Q: What does DFT (r2SCAN) give for Hf on Ge's site in diamond-cubic Ge (Fd-3m)?
A: The Q$_{Bader}$(Hf), q = 0 is 1.60 e and the Q$_{Bader}$(Hf), q = -1 is 1.48 e.

Q: What does PBE0-D3(BJ)//ωB97X-D3(BJ) give for the electron-attachment-induced fragmentation of vapor-phase ZnClI into ZnCl⁻ and neutral I (remark: not checked against measurements)?
A: The thermochemical onset at 0 K is 1.18 eV.

Task: estimate the DFT (r2SCAN) result for P-for-Al substitution at the Σ5 (310)[001] symmetric tilt grain boundary in RuAl of CsCl type (substituting for Al 2.5 Å from the boundary plane, one solute atom per 0.84 nm²) (remark: not checked against measurements).
Answer: solute binding energy relative to a substitutional site in bulk RuAl, negative if bound -0.61 eV

Q: What does r2SCAN-D4//ωB97X-D3(BJ) give for an intermediate of the gas-phase ligand exchange Nb((CH3)3CN)(N(CH3)2)3 + SiH2Cl2 → Nb((CH3)3CN)(N(CH3)2)2Cl + SiH2ClN(CH3)2 (singlet, with both the old and the new bonds, off the path) (remark: not checked against measurements)?
A: The ΔH(298 K) relative to separated reactants is -37.0 kJ/mol.

Q: What does PBE0-D3(BJ)/SMD//B3LYP-D4 with no outer waters give for the aqueous half-reaction [SnF(OH)3(H2O)2] + 2 H⁺ + 2 e⁻ ⇌ [SnF(OH)(H2O)2] + 2 H2O (remark: the same calculation in ωB97M-V/SMD missed its lab check; the method's mean absolute error on like measurements is 0.38 V)?
A: The E⁰ vs. standard hydrogen electrode is 0.36 V.

Task: estimate the RPA@PBEsol//r2SCAN+rVV10 result for NH$_3$ adsorbed on the bare (111) surface of Si in a (2×2) adatom plus rest-atom reconstruction (coverage 0.65 per nm², intact) (remark: this method missed its lab check).
Answer: adsorption energy, negative when adsorption is favourable -0.76 eV

Q: What does PBE0-D3(BJ) give for gaseous Hf(GeH3)Cl3?
A: The magnitude of the dipole moment is 0.73 D, the E$_{HOMO}$ is -7.76 eV, the theoretical E$_{LUMO}$ − E$_{HOMO}$ is 5.36 eV, the zero-point vibrational energy (ZPVE) is 68.2 kJ/mol, the absolute entropy at 298 K (standard state) is 421 J/(mol K) and the harmonic wavenumber of the strongest infrared band is 773 cm⁻¹.

Task: estimate the ωB97M-V//ωB97X-D3(BJ) result for gaseous GeCl3(OCH2CF3) (name: trichloro(2,2,2-trifluoroethoxy)germane).
Answer: proportion of O 2p character in the vertically ionised molecular orbital 60 %, proportion of Cl 3p character in the vertically ionised molecular orbital 16 %, proportion of C 2p character in the vertically ionised molecular orbital 9 %, proportion of F 2p character in the vertically ionised molecular orbital 7 %, proportion of H 1s character in the vertically ionised molecular orbital 4 % and RMS radius of the vertically ionized orbital 1.9 Å

Q: What does r2SCAN+rVV10 give for wurtzite GaN with 8.33% La on the cation sublattice ((0001) film at +1% biaxial strain, one quasi-random Ga44La4N48 cell, uniform polarization reversal through the layered hexagonal structure)?
A: The mean distance moved by the anions relative to the cations is 1.235 Å and the Z* of an anion averaged over its travel is -3.01 e.

Task: estimate the r2SCAN+rVV10 result for the reaction Ni(PEt3)* + 2 Cl* → NiCl2(PEt3)(g) at the added Ni atom (originally bonded to 4 Cl) on NiCl$_2$(10$\bar{1}$4) with one added NiCl$_2$ unit (1.44 nm² cell) (remark: not checked against measurements; a structure isn't fully relaxed; another spin state is close in energy).
Answer: E$_{des}$ of the etch product 2.22 eV

Task: estimate the DFT (PBEsol) result for polar orthorhombic (Pca21) Hf0.5Zr0.5O2 with Be on 6.25% of the cation sites and compensating vacancies on 3.12% of the O sites (stress-free, one quasi-random Hf15Zr15Be2O62 cell, single domain, axis 1 the long one and 3 along the polarization as counted from fluorite) (remark: not checked against measurements).
Answer: piezoelectric charge constant d33 -0.5 pm/V, piezoelectric charge constant d31 -1.5 pm/V, piezoelectric charge constant d32 -1.9 pm/V, piezoelectric charge constant d15 0.3 pm/V, piezoelectric charge constant d24 11.7 pm/V and effective thin-film piezoelectric constant d33,f, clamped in plane, along c -1.56 pm/V

Task: estimate the DD-r2SCAN result for a Cd$_\text{Si}$ center in quartz (SiO$_2$) (No. 154) (in its lowest form at each charge) (remark: a doubtful state; depends on the cell's size; not checked against measurements).
Answer: V$_{rel}$ (q = 0) -2.4 Å^3, slope of the defect formation energy versus biaxial strain in the (001) plane (tensile positive) for charge state 0 61 meV/%, rate of change of the formation energy with uniaxial-stress tensile strain along [100], q = 0, lowest value over orientations -81 meV/% and maximum ∂E$_{form}$/∂ε over orientations, uniaxial tension along [100] with lateral relaxation, charge state 0 176 meV/%

Task: estimate the B3LYP-D4/C-PCM result for the second transition state in the aqueous cleavage of the Si-O bond of Si(OH)2F-OH by F⁻ (3 further explicit waters, etchant at 1 mol/L, associative path; at this point: Si-O breaks and H transfer).
Answer: Si–O(leaving group) distance 2.279 Å and absolute value of the imaginary frequency 130 cm⁻¹

Task: estimate the scalar-relativistic LDA result for the isolated neutral Na–Ta diatomic system (lowest electronic state found, classical scattering by the repulsive part of the potential, by centre-of-mass energy) (remark: not checked against measurements).
Answer: elastic momentum-transfer cross section Q$_m$ at 100 eV 3.54 Å², elastic momentum-transfer cross section Q$_m$ at 300 eV 2.06 Å², elastic momentum-transfer cross section Q$_m$ at 1000 eV 1.07 Å² and elastic momentum-transfer cross section Q$_m$ at 3000 eV 0.540 Å²

Q: What does B2GP-PLYP-D3(BJ)//ωB97X-D3(BJ) give for the reaction MoO$_2$Cl$_2$(AsH$_3$)(g) + e⁻ → MoOCl$_2$(AsH$_3$)⁺(g) + O⁻(g) + e⁻ (remark: not checked against measurements)?
A: The thermochemical onset at 0 K is 11.86 eV.

Task: estimate the scalar-relativistic r2SCAN result for the isolated neutral H–Zn diatomic system (lowest electronic state found, relative to the separate atoms) (remark: not checked against measurements).
Answer: interaction potential at an internuclear distance of 1.2 Å 0.192 eV, interaction potential at an internuclear distance of 1.3 Å -0.566 eV and interaction potential at an internuclear distance of 1.4 Å -0.974 eV

Task: estimate the hybrid DFT (HSE06) result for the nitrogen-on-oxygen substitutional defect in In$_2$O$_3$ (amorphous) (at an O site originally bonded to In at 2.02 Å, In at 2.10 Å, In at 2.16 Å) (remark: a learned potential made the glass; not checked against measurements, and a related check on crystals missed; one site in one model).
Answer: V_O filling energy per ½N$_2$ (charge 0 vacant, -1 occupied, ε$_F$ at the CBM, negative if energy is released) 1.59 eV and V_O filling energy per ½N$_2$ (charge +2 vacant, -1 occupied, ε$_F$ at the CBM, negative if energy is released) 2.73 eV

Q: What does DFT (r2SCAN) give for RuSi (No. 221) (remark: not checked against measurements)?
A: The bulk ballistic conductance per unit area along [10$\bar{1}$] at 300 K is 0.431 ×10¹⁵ S/m².

Task: estimate the r2SCAN+rVV10 result for Ca and Hf co-doped wurtzite AlN (16.7% and 16.7% of cation sites, respectively) ((0001) film at -1% biaxial strain, one quasi-random Al32Ca8Hf8N48 cell, single domain).
Answer: clamped-ion e33 -0.56 C/m2, e33^int 2.09 C/m2 and clamped-ion elastic stiffness constant c33 386 GPa

Q: What does optB88-vdW//r2SCAN+rVV10 give for the reaction [C5H7O2]* + Ru(chd)(CO)3 → [C5H7O2]Ru(chd)(CO)2* + CO (Ru(chd)(CO)3 = tricarbonyl(1,3-cyclohexadiene)ruthenium) at a full inhibitor layer of acetylacetone (enol) (bound by Hacac → C5H7O2* + ½ H2; 3.4 per nm²), less one molecule per cell, on clean TiN(100) surface (1.78 nm² cell) (remark: not checked against measurements; from a constrained structure, not a true saddle; its electronic state is in doubt)?
A: The ΔE‡ (from the adsorbed state) is 2.42 eV.

Task: estimate the r2SCAN+rVV10 result for a freestanding ($\bar{1}$11)-oriented monoclinic Hf$_{0.5}$Zr$_{0.5}$O$_2$ (P21/c) thin film with a thickness of 6 cation layers (Hf and Zr in alternate planes, bare, doped with 1 Si for Hf per 44 Å² cell, dopants in the second cation layer) (remark: not checked against measurements).
Answer: E$_{sol}$ (α-cristobalite in, m-HfO$_2$ out) 2.069 eV per Si and change in vacuum-level discontinuity on dopant incorporation (surface near the dopants minus remote surface) -0.40 eV

Task: estimate the HSE06 on r2SCAN geometries result for an O atom (bonded to 1 In, 1 Ga and 1 Zn at 1.83 to 2.09 Å) in amorphous InGaZnO4 of low density (4.75 g/cm³) (defect-free, quenched sample 2) (remark: such values missed their lab check; a learned potential made the glass).
Answer: ¹⁷O quadrupole coupling C_Q (eQV_zz/h) 5.09 MHz

Task: estimate the PBE0-D3(BJ)//ωB97X-D3(BJ) result for the gas-phase ion-pair formation e⁻ + CH2C≡CH → CH2C⁺ + CH⁻ + e⁻ (parent molecule: propargyl radical) (remark: not checked against measurements).
Answer: thermochemical onset at 0 K 16.91 eV

Q: What does rev-vdW-DF2 give for chain-C6 adsorbed on Al/Ir-terminated IrAl(110) (chain-C6: a chain of bare carbon atoms) (remark: this method missed its lab check)?
A: The energy of formation from CH$_4$(g) and H$_2$(g) is 11.46 eV.

Q: What does rev-vdW-DF2//r2SCAN+rVV10 give for MoOF4 adsorbed on hydroxylated ZrO$_2$($\bar{1}$11) in the monoclinic phase, with 4.5 bridging OH/nm² (1.33 nm² cell) (remark: not checked against measurements; includes a rearrangement of the surface)?
A: The molecular adsorption energy (negative if bound) is -2.55 eV.

Q: What does scalar-relativistic LDA give for an isolated pair of neutral Ni and Tl atoms (lowest electronic state found, head-on collision, by centre-of-mass energy) (remark: not checked against measurements; lacks spin-orbit coupling, which matters here)?
A: The apsis of the collision at 1 eV is 1.817 Å, the apsis of the collision at 3 eV is 1.738 Å, the apsis of the collision at 10 eV is 1.585 Å, the apsis of the collision at 30 eV is 1.387 Å and the apsis of the collision at 100 eV is 1.132 Å.

Q: What does scalar-relativistic Hartree-Fock give for an isolated pair of neutral Zn and Ru atoms (lowest electronic state found, head-on collision, by centre-of-mass energy) (remark: not checked against measurements)?
A: The apsis of the collision at 1 eV is 2.208 Å, the apsis of the collision at 3 eV is 1.949 Å, the apsis of the collision at 10 eV is 1.649 Å, the apsis of the collision at 30 eV is 1.369 Å, the apsis of the collision at 100 eV is 1.074 Å and the apsis of the collision at 300 eV is 0.831 Å.

Task: estimate the r2SCAN+rVV10 result for hexafluoroacetylacetone (enol) adsorbed on bare θ-TaN(0001), ending in Ta (coverage 1.12 per nm², intact) (remark: the surface is metastable, as it has a lower form; at best metastable, as a reacted form is lower in r2SCAN+rVV10).
Answer: min. d(C–Ta), adsorbate C to surface Ta 2.15 Å, min. d(O–Ta), adsorbate O to surface Ta 2.11 Å, largest Δr(C–O) upon adsorption 0.226 Å, largest-magnitude change in C-C bond length on adsorption (signed) 0.127 Å and largest Δr(O–H) upon adsorption -0.033 Å

Q: What does r2SCAN on r2SCAN+rVV10 geometries give for an O atom (in ClMoO2; bonded to Mo, and to 2 W of the surface) of the adsorbed product of the step MoO2Cl2 → MoO2Cl* + Cl* on bare W(110) surface (coverage 0.88 per nm²) (remark: the product may have lower forms)?
A: The Bader charge on O in the ground state is -1.13 e, the Bader charge on O in the core-hole state, including the charge of the hole is -0.77 e and the Bader electrons gained by the adsorbate upon core-hole creation (overestimates the charge transfer) is 0.77.

Task: estimate the ωB97M-V/SMD//B3LYP-D4 result for the fifth transition state in the aqueous cleavage of the Si-N bond of Si(NH2)3-NHSiH3 (a cluster model of silicon nitride) by acid hydrolysis with H3O⁺ (3 further explicit waters, etchant at 1 mol/L, associative path; at this point: H transfer).
Answer: Wiberg bond order (WBO) of the silicon–nitrogen bond to the leaving group 0.53, IAO charge on the central Si atom 1.74 e and IAO-derived partial atomic charge on the N being displaced -1.01 e

Task: estimate the DFT (r2SCAN) result for BaRu$_2$P$_2$ (No. 139) (r2SCAN structure).
Answer: average Fermi velocity 5.37 ×10⁵ m/s

Task: estimate the PBEsol + Landauer transport result for the interstitially C-doped (111) twin boundary in MnP-type NiSi (0.88 solute atoms per nm²) (remark: the same calculation in r2SCAN missed its lab check on pure metals' clean boundaries; may not be converged).
Answer: RA_doped − RA_clean -0.040 fΩ m², specific resistance 1.43 fΩ m², mean electron reflection probability 47.1 % and ballistic Landauer conductance per unit area 0.3289 ×10¹⁵ S/m²